e + MoO2H2 → O + Mo(O)H2+ + 2e (dissociative ionization, gas phase) was studied in CCSD(T)//ωB97X-D3(BJ) (remark: not checked against measurements; some of this molecule's thresholds have a large triples correction), where its thermochemical threshold energy at 0 K equals 14.87 eV.
Within r2SCAN+rVV10, pseudomorphic Re on Mg(0001) (remark: this method missed its lab check on wetting) is found to have an energy per atom to add monolayer 1 from the unstrained bulk metal (negative if it wets) of 3.35 eV, an energy per atom to add monolayer 2 from the unstrained bulk metal of -0.37 eV, an energy per atom to add monolayer 3 from the unstrained bulk metal of 1.01 eV, a change in surface energy from the first monolayer, against the bulk metal of 6.14 J/m², a binding energy per atom of the first monolayer against free atoms (positive if bound) of 4.61 eV and an energy per atom to bury the first monolayer under the substrate's top layer of -1.37 eV.
Sc,W-codoped polar orthorhombic HfO2 (Pca2₁) with 6.25% Sc and 3.12% W on the cation sites (stress-free, one quasi-random Hf29Sc2WO64 cell) was studied in HSE06 (remark: not checked against measurements), where its mean optical permittivity equals 4.47.
Within PBEsol (partly with r2SCAN force constants) + T-matrix and Boltzmann transport, Mn on C's site in 3C-SiC (space group F-43m) (charge +2, 3 unpaired electrons, Mn relaxed off the site, like an interstitial beside a vacancy, no free-carrier scattering, 1e20 defects/cm³) (remark: the same calculation in r2SCAN missed its lab check on dopants that give free carriers; the defect's scattering is probably a little low; leaves out scattering by the defect's spin or reorientation; may not be converged in the phonon mesh; from a small supercell, whose images affect the defect strongly) is found to have a reduction of the lattice thermal conductivity at 300 K of 68 % and an added thermal resistivity at 300 K of 4.4 m K/kW.
Within r2SCAN-D4/SMD//B3LYP-D4, the cleavage of the Si–N bond of the silicon nitride cluster model Si(NH2)2F-NHSiH3 by H2SO4 in aqueous solution (3 further explicit waters, etchant at 1 mol/L, its parts already together, associative path) (remark: this method missed its lab check) is found to have a Gibbs energy of the fourth intermediate relative to the separated reactants (adduct, 25 °C) of -70.9 kJ/mol, a Gibbs energy of the fifth intermediate relative to the separated reactants (adduct, 25 °C) of -83.6 kJ/mol, a Gibbs energy of the sixth transition state relative to the separated reactants (3 H transfers, 25 °C) of -69.6 kJ/mol, a Gibbs energy of the sixth intermediate relative to the separated reactants (adduct, 25 °C) of -116.9 kJ/mol, a Gibbs energy of the seventh transition state relative to the separated reactants (Si-N breaks, 25 °C) of -83.0 kJ/mol and a Gibbs energy of the product complex relative to the separated reactants (25 °C) of -107.7 kJ/mol.
Within HSE06, Zr-site La in monoclinic ZrO2 (space group P21/c) (charge +1, spin 1, about C1 symmetry, nucleus: La with 7 O at 2.32 to 2.42 Å, part of the defect, 2.35 Å from the atom with the most spin) (remark: a lower, rearranged state exists) is found to have a net spin on the atom (in its Voronoi cell) of 0.036 electrons, a net s spin on the atom (in its PAW sphere) of 0.005 electrons, a net p spin on the atom (in its PAW sphere) of 0.024 electrons, a net d spin on the atom (in its PAW sphere) of 0.003 electrons and a net f spin on the atom (in its PAW sphere) of 0.005 electrons.
the H2O2-induced oxidation in water of the Ga–Sb linkage in a Ga(OH)2(H2O)–SbH2 cluster representing GaSb (3 further explicit waters, etchant at 1 mol/L, multistep oxidation) was studied in ωB97M-V/C-PCM//B3LYP-D4 (remark: this method missed its lab check; includes the metal's uptake of water; the metal may hold too few waters), where its Gibbs energy of the reactant complex relative to the separated reactants (25 °C) equals -12.6 kJ/mol, its Gibbs energy of the first transition state relative to the separated reactants (Ga-O forms and H transfer, 25 °C) equals 58.2 kJ/mol, its Gibbs energy of the intermediate relative to the separated reactants (with the bond whole and a new group other than water on the metal, 25 °C) equals -7.6 kJ/mol and its Gibbs energy of the product complex relative to the separated reactants (25 °C) equals -335.1 kJ/mol.
Within r2SCAN, Er-doped polar orthorhombic Hf0.5Zr0.5O2 (Pca2₁) with Er on 6.25% of cation sites and charge-compensating vacancies on 1.56% of O sites (stress-free, one quasi-random Hf15Zr15Er2O63 cell, uniform polarization reversal with oxygen crossing the cation planes, through Pbcm) (remark: the same calculation in r2SCAN+rVV10 missed its lab check; real films switch at far lower fields) is found to have an intrinsic coercive field from the path's steepest slope (forward) of 18.0 MV/cm and an intrinsic coercive field from the path's steepest slope (backward) of 16.9 MV/cm.
The reaction O-H* + HfCp2Me2 → O-Hf(C5H5)2Me* + CH4 (HfCp2Me2 = bis(cyclopentadienyl)dimethylhafnium) at a full inhibitor layer of butanethiol (bound by BuSH + OH* → C4H9S* + H2O; 3.3 per nm²), less one molecule per cell, on amorphous HfO2 with 6.7 OH/nm² (1.19 nm² cell) was studied in r2SCAN+rVV10 (remark: not checked against measurements; one patch of a glass that a learned potential made), where its reaction energy (from the separated reactants to the adsorbed products) equals -2.58 eV and its reaction energy (from the separated reactants to the separated products) equals -2.45 eV.
Sc-site Al in cubic Sc2O3 (space group Ia-3) (in its lowest form at each charge) was studied in DD-r2SCAN (remark: the supercell may bias an open shell's anisotropy; not checked against measurements), where its lowest principal value of the elastic dipole (positive if it expands the crystal) (charge +1, Fermi level at the valence band top) equals -9.1 eV, its middle principal value of the elastic dipole (positive if it expands the crystal) (charge +1, Fermi level at the valence band top) equals -7.6 eV and its highest principal value of the elastic dipole (positive if it expands the crystal) (charge +1, Fermi level at the valence band top) equals -5.0 eV.
the gas-phase conversion of TaF5 to TaF4I via protonolysis by HI with release of HF was studied in ωB97M-V//ωB97X-D3(BJ) (remark: this method missed its lab check on activation energies; the saddle lies below the separated products), where its activation enthalpy at 298 K (from separated reactants, singlet path) equals 36.1 kJ/mol.
Within r2SCAN + Landauer transport, Cl substituting for Sc at the Σ5 (210)[001] symmetric tilt grain boundary in L12 Al3Sc (0.89 solute atoms per nm²) (remark: this method missed its lab check on pure metals' clean boundaries) is found to have a specific resistance added to the clean boundary's of 0.7 fΩ m², a specific resistance of 2.24 fΩ m², a mean electron reflection probability of 56.3 % and a Landauer conductance per area of 0.2518 ×10¹⁵ S/m².
Within transition-state theory with Eckart tunneling on PBE0-D3(BJ)//ωB97X-D3(BJ), the gas-phase reaction Si(CH3)3(NHSi(CH3)3) + cyclo[OSiH2OSiH2OSiH2OSiH2] → Si(CH3)3(NHSiH2OSiH2OSiH2OSiH2OSi(CH3)3) (second reactant: a molecular model of a siloxane ring of four Si; surface modeled: silica) (remark: not checked against measurements) is found to have a log10 of the rate constant in cm³ molecule⁻¹ s⁻¹ (100 °C, high-pressure limit) of -33.7, a log10 of the rate constant in cm³ molecule⁻¹ s⁻¹ (200 °C, high-pressure limit) of -30.4, a log10 of the rate constant in cm³ molecule⁻¹ s⁻¹ (300 °C, high-pressure limit) of -28.1 and a log10 of the rate constant in cm³ molecule⁻¹ s⁻¹ (400 °C, high-pressure limit) of -26.5.
Within HSE06-D3(BJ)//r2SCAN+rVV10, the etch step (*N)2(*NH)SiCl + HF(g) + NH3(g) → (*N)2(*NH)SiF + HCl(g) + NH3(g) (HF replacing Cl, with NH3 as the proton's relay) on (0001) face of beta-Si3N4 bearing 6.0 chlorine atoms and 6.0 NH groups per square nanometer (1.50 nm² cell) (remark: r2SCAN+rVV10 missed its lab check on barriers; a higher saddle may lie on the way; the saddle covers only a later part of the step) is found to have an activation barrier (from the adsorbed state) of 1.00 eV, a transition-state energy (relative to the separated reactants) of 0.14 eV and an overall barrier (largest rise from any state to a later one, desorption included) of 1.00 eV.
Within B2GP-PLYP-D3(BJ)//ωB97X-D3(BJ), the gas-phase dissociative electron attachment e⁻ + Rh(CO)3(NO) → Rh(CO)2(NO)⁻ + CO (remark: not checked against measurements; the double hybrid and the other functionals disagree; spin-contaminated) is found to have a thermochemical threshold energy at 0 K of 0.03 eV.
Within scalar-relativistic CCSD(T), a neutral Cd atom interacting with a neutral Os atom in vacuum (lowest electronic state found, relative to the separate atoms) (remark: not checked against measurements; lacks spin-orbit coupling, which matters here) is found to have an interaction energy (1.8 Å apart) of 10.00 eV, an interaction energy (2 Å apart) of 4.021 eV, an interaction energy (2.2 Å apart) of 1.277 eV, an interaction energy (2.4 Å apart) of 0.212 eV and an interaction energy (2.6 Å apart) of -0.075 eV.
Within r2SCAN ΔSCF on r2SCAN+rVV10 geometries, an In atom (in C10H14InO4; bonded to 4 O, and to 2 O of the surface) of the adsorbed product of the step O-H* + In(acac)3 → O-In(acac)2* + Hacac on amorphous InGaZnO4 with 6.9 OH groups/nm² (coverage 0.86 per nm²) (remark: not checked against measurements; one small patch, and a learned potential made the glass; the surface is metastable, as it has a lower form; the product may have lower forms) is found to have a core-level In 3d5/2 binding-energy shift (relative to In bonded to 6 O in gaseous In(acac)3) of -0.28 eV, an initial-state part of the In 3d5/2 shift (relative to In bonded to 6 O in gaseous In(acac)3) of 0.60 eV and a final-state (screening) part of the In 3d5/2 shift (relative to In bonded to 6 O in gaseous In(acac)3) of -0.88 eV.
the reaction CH2CHCC* → CHCHCC* + H* on Mo(111) was studied in r2SCAN+rVV10//rev-vdW-DF2 (remark: the same calculation in rev-vdW-DF2 missed its lab check), where its activation barrier from the adsorbed reactant equals 0.70 eV.
Al-site Fe in RuAl (space group Pm-3m) was studied in PBEsol, where its local magnetic moment of the Fe defect atom along the cell's equals 2.37 μB.
Interstitial N in alpha-Al2O3 (space group R-3c) (charge +1, spin 1, about C1 symmetry, nucleus: Al with 6 O at 1.79 to 1.99 Å, 2.4 Å from the atom with the most spin) was studied in HSE06 (remark: a lower, rearranged state exists; the ground state is unsure), where its quadrupole coupling eQVzz/h of ²⁷Al equals 5.34 MHz, its field-gradient asymmetry η equals 0.69, its net spin on the atom (in its Voronoi cell) equals 0.006 electrons, its net s spin on the atom (in its PAW sphere) equals 0.002 electrons, its net p spin on the atom (in its PAW sphere) equals 0.002 electrons and its net d spin on the atom (in its PAW sphere) equals 0.003 electrons.
Within r2SCAN, wurtzite Al0.75Sc0.25N with Ga on 8.33% of the cation sites ((0001) film at +2% biaxial strain, one quasi-random Al32Sc12Ga4N48 cell) (remark: not checked against measurements) is found to have a longitudinal sound speed along c at open circuit of 8.75 km/s.
Within HISS, an Ga3≡N• dangling bond near the Si3N4/polar GaN interfaces (1.1 Å into the GaN from interface 2, the N face, (000-1), of GaN against Si3N4) (remark: one site in one model; the same calculation in HSE06 failed its lab check on Si and SiC) is found to have a transition level above valence band of GaN (0/-1) of 1.81 eV.
a neutral P atom interacting with a neutral Ba atom in vacuum (lowest electronic state found, relative to the separate atoms) was studied in scalar-relativistic ωB97M-V (remark: not checked against measurements), where its interaction energy (1.2 Å apart) equals 76.44 eV, its interaction energy (1.3 Å apart) equals 51.57 eV, its interaction energy (1.4 Å apart) equals 34.05 eV, its interaction energy (1.5 Å apart) equals 22.20 eV, its interaction energy (1.6 Å apart) equals 14.25 eV and its interaction energy (1.8 Å apart) equals 5.213 eV.
Within PBE0-D3(BJ), gaseous Hf(NMe2)3 is found to have a Hf-N distance (centre to ligand) of 2.024 Å, an intrinsic atomic orbital charge on the central Hf of 0.98 e and a Bader charge on the central Hf of 1.86 e.